Simulation summary

According to r²SCAN, SrNdNi2Ge4 (Amm2) has a formation energy of -0.67 eV/atom.
According to r²SCAN+rVV10, BiCuMo₂O₈ (#12) has a formation energy of -1.78 eV/atom.
At the r²SCAN+rVV10 level, CdIn₄SSb₄ (#44) shows a formation energy of -0.28 eV/atom.
According to r²SCAN, ErInO₃ (#185) has a formation energy of -2.90 eV/atom.
At the r²SCAN level, LuRh3C (Pm-3m) shows a formation energy of -0.58 eV/atom.
At the r²SCAN level, anilite Cu₇S₄ shows a formation energy of -0.24 eV/atom.
According to r²SCAN+rVV10, C₅H₄O₃N₂S₂ (#2) has a formation energy of -0.41 eV/atom.
According to r²SCAN+rVV10, IPr₂Zn₂ (#187) has a formation energy of -0.76 eV/atom.
At the r²SCAN level, AlIn₂Ti₅ (#139) shows a formation energy of -0.27 eV/atom.
According to r²SCAN, Sr-åkermanite (MgO₇Si₂Sr₂) (#113) has a formation energy of -3.25 eV/atom. In experiments on it, the formation enthalpy is -921.74 kcal/mol (298 K).
According to r²SCAN, V3Co (Pm-3n) has a formation energy of -0.16 eV/atom.
At the HSE06 level, tetragonal Mg₂O₄Ti shows a formation energy of -3.02 eV/atom. Experimentally, Mg2O4Ti (Fd-3m) has a formation enthalpy of -2164 kJ/mol (298 K).